Relaxed structures from a DFT study of CH2CH2OH adsorbed on Mo(110) precovered with 1.7 C6H6 per nm²

They can include metastable forms and reference structures, such as a clean host or a free molecule. Learned potentials proposed many of the starting structures, and made any amorphous part.

A slab (C20H23Mo100O), relaxed in rev-vdW-DF2 with the first 50 atoms held:
144
Lattice="13.6343 0 0 -4.5448 12.8545 0 0 0 22.5" pbc="T T F"
Mo 0 0 6
Mo 2.727 0 6
Mo 5.454 0 6
Mo 8.181 0 6
Mo 10.907 0 6
Mo -0.909 2.571 6
Mo 1.818 2.571 6
Mo 4.545 2.571 6
Mo 7.272 2.571 6
Mo 9.998 2.571 6
Mo -1.818 5.142 6
Mo 0.909 5.142 6
Mo 3.636 5.142 6
Mo 6.363 5.142 6
Mo 9.089 5.142 6
Mo -2.727 7.713 6
Mo 0 7.713 6
Mo 2.727 7.713 6
Mo 5.454 7.713 6
Mo 8.181 7.713 6
Mo -3.636 10.284 6
Mo -0.909 10.284 6
Mo 1.818 10.284 6
Mo 4.545 10.284 6
Mo 7.272 10.284 6
Mo 0.909 1.286 8.226
Mo 3.636 1.286 8.226
Mo 6.363 1.286 8.226
Mo 9.089 1.286 8.226
Mo 11.816 1.286 8.226
Mo 0 3.856 8.226
Mo 2.727 3.856 8.226
Mo 5.454 3.856 8.226
Mo 8.181 3.856 8.226
Mo 10.907 3.856 8.226
Mo -0.909 6.427 8.226
Mo 1.818 6.427 8.226
Mo 4.545 6.427 8.226
Mo 7.272 6.427 8.226
Mo 9.999 6.427 8.226
Mo -1.818 8.998 8.226
Mo 0.909 8.998 8.226
Mo 3.636 8.998 8.226
Mo 6.363 8.998 8.226
Mo 9.089 8.998 8.226
Mo -2.727 11.569 8.226
Mo 0 11.569 8.226
Mo 2.727 11.569 8.226
Mo 5.454 11.569 8.226
Mo 8.181 11.569 8.226
Mo 5.445 0.002 10.431
Mo 10.912 0.003 10.421
Mo 12.719 2.577 10.438
Mo 0.916 5.153 10.445
Mo 2.726 7.7 10.44
Mo 5.433 7.721 10.447
Mo 10.894 7.703 10.437
Mo -0.912 10.284 10.44
Mo 4.543 10.281 10.435
Mo -1.8 12.846 10.447
Mo 8.178 0.007 10.467
Mo 1.807 2.58 10.457
Mo 4.535 2.563 10.463
Mo 7.251 2.581 10.465
Mo 10.002 2.564 10.465
Mo -1.799 5.141 10.466
Mo 3.644 5.13 10.469
Mo 6.372 5.141 10.459
Mo 9.116 5.131 10.462
Mo -0.014 7.716 10.475
Mo 8.159 7.732 10.469
Mo -3.625 10.267 10.453
Mo 1.813 10.281 10.476
Mo 7.261 10.31 10.459
Mo -4.54 12.846 10.481
Mo 7.292 6.452 12.544
Mo 0.943 1.284 12.576
Mo 3.614 1.315 12.578
Mo 6.344 1.267 12.637
Mo 9.083 1.317 12.551
Mo 2.765 3.869 12.593
Mo -0.932 6.421 12.584
Mo 1.818 6.424 12.576
Mo 4.576 6.433 12.576
Mo 9.995 6.436 12.577
Mo 0.942 8.956 12.585
Mo 9.106 9.003 12.582
Mo 2.705 11.604 12.568
Mo 8.178 11.552 12.571
Mo 11.8 1.315 12.666
Mo 8.134 3.824 12.67
Mo -0.004 3.854 12.685
Mo 5.484 3.903 12.692
Mo -1.822 9.002 12.688
Mo 3.646 9.009 12.698
Mo 6.382 8.994 12.741
Mo -2.754 11.596 12.744
Mo -0.028 11.552 12.684
Mo 5.454 11.567 12.67
Mo 10.865 3.88 12.753
C -0.177 2.113 14.606
C -0.231 9.792 14.623
C 3.89 10.799 14.63
C 6.652 3.826 14.651
H 7.775 3.99 14.763
C 6.349 10.583 14.84
H 7.451 1.216 14.884
H 0.713 1.493 14.853
C 12.162 1.473 14.855
C 11.006 2.318 14.884
C -0.015 3.538 14.878
C 11.114 3.764 14.941
C -1.191 4.355 14.858
C 4.904 8.548 14.86
C 6.237 9.133 14.923
C -1.522 9.156 14.878
H 0.648 9.162 14.877
C 3.726 9.369 14.883
C -2.691 9.985 14.858
C -0.076 11.224 14.876
C -2.588 11.438 14.929
H 3.015 11.428 14.896
C 5.19 11.428 14.865
C -1.259 12.03 14.872
O 6.474 1.35 14.953
H 6.241 4.754 15.095
H 3.378 0.217 15.205
H 10.057 1.886 15.224
H -1.096 5.397 15.19
H 4.808 7.51 15.201
H 9.998 9.54 15.194
H 7.306 11.013 15.165
H 12.126 0.495 15.34
H 0.908 3.913 15.322
H -1.564 8.169 15.341
H 0.827 11.614 15.348
H 5.246 12.406 15.348
H 10.32 4.33 15.433
H 7.034 8.571 15.414
H 2.831 8.999 15.385
H -3.382 11.99 15.44
C 6.251 2.667 15.552
H 5.169 2.704 15.74
H 6.781 2.665 16.524

A slab (C20H23Mo100O), relaxed in rev-vdW-DF2 with the first 50 atoms held:
144
Lattice="13.6343 0 0 -4.5448 12.8545 0 0 0 22.5" pbc="T T F"
Mo 0 0 6
Mo 2.727 0 6
Mo 5.454 0 6
Mo 8.181 0 6
Mo 10.907 0 6
Mo -0.909 2.571 6
Mo 1.818 2.571 6
Mo 4.545 2.571 6
Mo 7.272 2.571 6
Mo 9.998 2.571 6
Mo -1.818 5.142 6
Mo 0.909 5.142 6
Mo 3.636 5.142 6
Mo 6.363 5.142 6
Mo 9.089 5.142 6
Mo -2.727 7.713 6
Mo 0 7.713 6
Mo 2.727 7.713 6
Mo 5.454 7.713 6
Mo 8.181 7.713 6
Mo -3.636 10.284 6
Mo -0.909 10.284 6
Mo 1.818 10.284 6
Mo 4.545 10.284 6
Mo 7.272 10.284 6
Mo 0.909 1.286 8.226
Mo 3.636 1.286 8.226
Mo 6.363 1.286 8.226
Mo 9.089 1.286 8.226
Mo 11.816 1.286 8.226
Mo 0 3.856 8.226
Mo 2.727 3.856 8.226
Mo 5.454 3.856 8.226
Mo 8.181 3.856 8.226
Mo 10.907 3.856 8.226
Mo -0.909 6.427 8.226
Mo 1.818 6.427 8.226
Mo 4.545 6.427 8.226
Mo 7.272 6.427 8.226
Mo 9.999 6.427 8.226
Mo -1.818 8.998 8.226
Mo 0.909 8.998 8.226
Mo 3.636 8.998 8.226
Mo 6.363 8.998 8.226
Mo 9.089 8.998 8.226
Mo -2.727 11.569 8.226
Mo 0 11.569 8.226
Mo 2.727 11.569 8.226
Mo 5.454 11.569 8.226
Mo 8.181 11.569 8.226
Mo -0.905 2.564 10.443
Mo 0.929 5.146 10.45
Mo 9.08 5.179 10.434
Mo -2.724 7.704 10.442
Mo 5.46 7.692 10.44
Mo -0.901 10.278 10.438
Mo 1.811 10.293 10.447
Mo 7.292 10.293 10.447
Mo 0.908 12.843 10.433
Mo 2.714 0.001 10.471
Mo 13.612 0.005 10.453
Mo 1.81 2.584 10.454
Mo 4.545 2.57 10.461
Mo 7.274 2.576 10.456
Mo 9.996 2.573 10.476
Mo -1.799 5.134 10.466
Mo 3.659 5.117 10.456
Mo 6.365 5.135 10.472
Mo -0.012 7.712 10.463
Mo 2.724 7.707 10.478
Mo 8.17 7.73 10.469
Mo -3.622 10.268 10.467
Mo 4.559 10.272 10.451
Mo 3.645 12.844 10.454
Mo 6.348 12.851 10.456
Mo 6.329 1.22 12.516
Mo 3.632 1.259 12.565
Mo 9.106 1.304 12.634
Mo 2.753 3.83 12.603
Mo 8.182 3.799 12.649
Mo 10.892 3.91 12.579
Mo -0.87 6.435 12.592
Mo 1.845 6.404 12.562
Mo 10.021 6.417 12.56
Mo 3.643 9.045 12.587
Mo 9.095 8.961 12.609
Mo 2.764 11.544 12.574
Mo -2.763 11.564 12.581
Mo 5.451 11.609 12.586
Mo 8.19 11.567 12.565
Mo 11.834 1.3 12.698
Mo 0.012 3.847 12.683
Mo 5.434 3.83 12.67
Mo 4.604 6.412 12.696
Mo 7.309 6.381 12.742
Mo -1.813 8.991 12.689
Mo 0.95 8.981 12.749
Mo 6.367 9.027 12.659
Mo 0.013 11.53 12.688
Mo 0.946 1.267 12.754
C 8.212 2.53 14.599
C 12.084 3.136 14.617
C 4.893 8.481 14.612
C -1.644 10.698 14.617
C 7.35 8.228 14.746
H 6.523 1.169 14.844
H 8.841 1.599 14.754
C 0.905 2.903 14.841
C -0.616 8.455 14.826
C 6.195 9.087 14.848
C 13.079 0.881 14.893
C 0.779 1.454 14.94
C 11.907 1.706 14.88
H 4.953 2.717 14.926
O 5.838 3.162 14.888
C -0.251 3.753 14.872
H 11.212 3.78 14.869
C 7.198 6.779 14.925
C 4.701 7.051 14.87
C 0.712 9.055 14.934
H 4.027 9.138 14.855
C -1.8 9.27 14.874
C 0.811 10.503 14.899
H -2.538 11.315 14.864
C -0.353 11.338 14.873
C 5.865 6.233 14.975
H 8.32 8.656 15.054
C 6.869 2.173 15.21
H 1.865 3.335 15.158
H 8.738 3.281 15.218
H -0.707 7.411 15.157
H 1.753 10.943 15.244
H 8.429 12.701 15.238
H -0.189 4.741 15.331
H 3.778 6.713 15.349
H -2.705 8.888 15.35
H 6.278 10.083 15.288
H -0.322 12.321 15.349
H 1.571 0.894 15.442
H 11.003 1.351 15.376
H 5.756 5.226 15.371
H 8.002 6.224 15.416
H 1.501 8.49 15.437
H 6.899 2.104 16.313

A slab (C20H23Mo100O), relaxed in rev-vdW-DF2 with the first 50 atoms held:
144
Lattice="13.6343 0 0 -4.5448 12.8545 0 0 0 22.5" pbc="T T F"
Mo 0 0 6
Mo 2.727 0 6
Mo 5.454 0 6
Mo 8.181 0 6
Mo 10.907 0 6
Mo -0.909 2.571 6
Mo 1.818 2.571 6
Mo 4.545 2.571 6
Mo 7.272 2.571 6
Mo 9.998 2.571 6
Mo -1.818 5.142 6
Mo 0.909 5.142 6
Mo 3.636 5.142 6
Mo 6.363 5.142 6
Mo 9.089 5.142 6
Mo -2.727 7.713 6
Mo 0 7.713 6
Mo 2.727 7.713 6
Mo 5.454 7.713 6
Mo 8.181 7.713 6
Mo -3.636 10.284 6
Mo -0.909 10.284 6
Mo 1.818 10.284 6
Mo 4.545 10.284 6
Mo 7.272 10.284 6
Mo 0.909 1.286 8.226
Mo 3.636 1.286 8.226
Mo 6.363 1.286 8.226
Mo 9.089 1.286 8.226
Mo 11.816 1.286 8.226
Mo 0 3.856 8.226
Mo 2.727 3.856 8.226
Mo 5.454 3.856 8.226
Mo 8.181 3.856 8.226
Mo 10.907 3.856 8.226
Mo -0.909 6.427 8.226
Mo 1.818 6.427 8.226
Mo 4.545 6.427 8.226
Mo 7.272 6.427 8.226
Mo 9.999 6.427 8.226
Mo -1.818 8.998 8.226
Mo 0.909 8.998 8.226
Mo 3.636 8.998 8.226
Mo 6.363 8.998 8.226
Mo 9.089 8.998 8.226
Mo -2.727 11.569 8.226
Mo 0 11.569 8.226
Mo 2.727 11.569 8.226
Mo 5.454 11.569 8.226
Mo 8.181 11.569 8.226
Mo 8.174 0.007 10.43
Mo 1.826 2.566 10.445
Mo 9.992 2.577 10.439
Mo -1.813 5.155 10.44
Mo 3.645 5.157 10.44
Mo -0.013 7.705 10.434
Mo 5.454 7.702 10.433
Mo 1.817 10.294 10.438
Mo 7.269 10.28 10.441
Mo 9.09 12.841 10.409
Mo 5.464 0.007 10.469
Mo 10.901 0.004 10.473
Mo -0.908 2.572 10.47
Mo 4.529 2.578 10.464
Mo 7.277 2.553 10.465
Mo 0.913 5.137 10.471
Mo 6.39 5.133 10.472
Mo 9.113 5.139 10.46
Mo 2.719 7.721 10.464
Mo 8.161 7.72 10.459
Mo 10.88 7.732 10.484
Mo -0.899 10.264 10.459
Mo 4.541 10.29 10.477
Mo 9.989 10.3 10.459
Mo -1.809 12.834 10.481
Mo 0.91 1.301 12.586
Mo 3.675 1.267 12.636
Mo 6.341 1.323 12.592
Mo 11.853 1.287 12.566
Mo 0.013 3.892 12.61
Mo 5.444 3.883 12.562
Mo -0.886 6.424 12.573
Mo 1.809 6.425 12.589
Mo 4.518 6.424 12.589
Mo 7.259 6.439 12.57
Mo 10.004 6.414 12.585
Mo 3.658 8.937 12.587
Mo -1.804 9.001 12.584
Mo -2.743 11.568 12.573
Mo 5.426 11.584 12.568
Mo 9.087 1.313 12.685
Mo 2.691 3.887 12.663
Mo 10.924 3.86 12.691
Mo 0.91 8.999 12.683
Mo 6.365 9.004 12.702
Mo 9.113 8.987 12.744
Mo -0.018 11.592 12.745
Mo 2.708 11.562 12.681
Mo 8.18 11.569 12.682
Mo 8.153 3.866 12.754
C 1.273 2.856 14.39
H 0.984 1.776 14.637
C 10.753 2.16 14.621
H 3.31 3.879 14.607
C 2.447 9.701 14.613
C 6.589 10.764 14.628
C 9.738 4.409 14.841
C -0.007 9.926 14.837
C 9.456 1.522 14.872
H 11.639 1.542 14.879
H 4.358 2.057 14.877
C 8.301 2.371 14.9
H 0.515 3.453 14.945
C 10.913 3.588 14.884
C 8.409 3.816 14.936
C 7.614 8.523 14.879
C 1.152 9.084 14.878
H 3.318 9.057 14.866
C 8.944 9.112 14.929
C 6.434 9.335 14.895
C 9.049 10.562 14.855
C 2.627 11.134 14.868
C 0.116 11.377 14.93
H 5.71 11.385 14.89
C 7.885 11.4 14.873
C 1.449 11.947 14.902
O 3.394 1.806 14.953
C 2.644 3.041 15.043
H 9.835 5.454 15.166
H 7.52 7.482 15.212
H -0.964 9.49 15.157
H -3.636 11.004 15.185
H 6.09 0.121 15.265
H 7.357 1.948 15.256
H 1.094 8.087 15.317
H 9.419 0.561 15.389
H 11.822 3.969 15.351
H 7.608 4.387 15.411
H 9.745 8.553 15.416
H 5.532 8.957 15.378
H 3.524 11.481 15.386
H -0.685 11.948 15.406
H 7.934 12.371 15.367
H 2.566 3.342 16.104

A slab (C20H23Mo100O), relaxed in rev-vdW-DF2 with the first 50 atoms held:
144
Lattice="13.6343 0 0 -4.5448 12.8545 0 0 0 22.5" pbc="T T F"
Mo 0 0 6
Mo 2.727 0 6
Mo 5.454 0 6
Mo 8.181 0 6
Mo 10.907 0 6
Mo -0.909 2.571 6
Mo 1.818 2.571 6
Mo 4.545 2.571 6
Mo 7.272 2.571 6
Mo 9.998 2.571 6
Mo -1.818 5.142 6
Mo 0.909 5.142 6
Mo 3.636 5.142 6
Mo 6.363 5.142 6
Mo 9.089 5.142 6
Mo -2.727 7.713 6
Mo 0 7.713 6
Mo 2.727 7.713 6
Mo 5.454 7.713 6
Mo 8.181 7.713 6
Mo -3.636 10.284 6
Mo -0.909 10.284 6
Mo 1.818 10.284 6
Mo 4.545 10.284 6
Mo 7.272 10.284 6
Mo 0.909 1.286 8.226
Mo 3.636 1.286 8.226
Mo 6.363 1.286 8.226
Mo 9.089 1.286 8.226
Mo 11.816 1.286 8.226
Mo 0 3.856 8.226
Mo 2.727 3.856 8.226
Mo 5.454 3.856 8.226
Mo 8.181 3.856 8.226
Mo 10.907 3.856 8.226
Mo -0.909 6.427 8.226
Mo 1.818 6.427 8.226
Mo 4.545 6.427 8.226
Mo 7.272 6.427 8.226
Mo 9.999 6.427 8.226
Mo -1.818 8.998 8.226
Mo 0.909 8.998 8.226
Mo 3.636 8.998 8.226
Mo 6.363 8.998 8.226
Mo 9.089 8.998 8.226
Mo -2.727 11.569 8.226
Mo 0 11.569 8.226
Mo 2.727 11.569 8.226
Mo 5.454 11.569 8.226
Mo 8.181 11.569 8.226
Mo 5.454 0.014 10.437
Mo 1.805 2.565 10.437
Mo 7.27 2.562 10.437
Mo 3.636 5.147 10.445
Mo 9.085 5.137 10.441
Mo -2.721 7.713 10.42
Mo 2.749 7.707 10.449
Mo 5.449 7.709 10.428
Mo -0.913 10.288 10.437
Mo 7.261 10.29 10.448
Mo 4.529 2.577 10.476
Mo 9.98 2.577 10.458
Mo 12.701 2.585 10.469
Mo 0.919 5.124 10.454
Mo 6.36 5.141 10.482
Mo -1.827 5.165 10.459
Mo 0.006 7.701 10.482
Mo 8.181 7.71 10.469
Mo -3.631 10.273 10.459
Mo 1.808 10.292 10.461
Mo 4.547 10.28 10.473
Mo 6.373 12.847 10.464
Mo -4.515 12.852 10.453
Mo -1.8 12.853 10.466
Mo 3.645 12.851 10.469
Mo 9.117 8.994 12.548
Mo 0.895 1.288 12.574
Mo 3.607 1.275 12.583
Mo 6.362 1.278 12.57
Mo 9.104 1.298 12.573
Mo 11.825 1.282 12.57
Mo 5.485 3.81 12.587
Mo 0.011 3.852 12.584
Mo -0.905 6.407 12.572
Mo 7.243 6.492 12.591
Mo 0.946 8.992 12.585
Mo 3.609 9.015 12.579
Mo 6.39 9.021 12.616
Mo 2.718 11.573 12.579
Mo 8.144 11.557 12.632
Mo 10.933 3.841 12.746
Mo 2.725 3.86 12.688
Mo 8.188 3.869 12.697
Mo 4.526 6.428 12.693
Mo 10.004 6.415 12.67
Mo -1.821 9.021 12.67
Mo -2.777 11.582 12.745
Mo -0.008 11.566 12.684
Mo 5.452 11.574 12.706
Mo 1.791 6.448 12.75
C 6.653 10.685 14.405
C 4.284 4.591 14.618
C 8.452 5.704 14.618
C -0.191 9.822 14.61
H 5.023 12.23 14.572
H 6.648 9.601 14.729
H 7.684 11.064 14.696
C 1.828 4.805 14.849
C 10.905 5.463 14.836
C 9.437 3.445 14.89
C 2.99 3.966 14.879
H 5.158 3.952 14.87
C 10.772 4.014 14.931
C 8.27 4.276 14.881
C 4.452 6.022 14.882
C 1.945 6.257 14.936
C 9.754 6.321 14.863
H 7.586 6.352 14.875
C 3.277 6.836 14.906
C -1.489 9.186 14.853
H 0.696 9.198 14.861
C -2.644 10.039 14.869
C -0.021 11.245 14.882
C -2.523 11.484 14.933
C -1.191 12.069 14.866
H 4.041 10.276 15.079
H 3.453 0.255 15.2
H 9.329 2.412 15.239
H 0.876 4.367 15.176
H -1.767 5.883 15.158
H 10.04 9.614 15.214
C 5.584 11.42 15.217
H 2.937 2.978 15.337
H 9.814 7.302 15.336
H 3.378 7.867 15.263
H 0.908 11.615 15.321
H 11.57 3.444 15.412
H 7.365 3.922 15.377
H 5.357 6.387 15.372
H 1.15 6.812 15.442
H -1.53 8.218 15.358
H -3.321 12.057 15.41
O 4.612 10.599 15.821
H 6.033 12.054 15.999
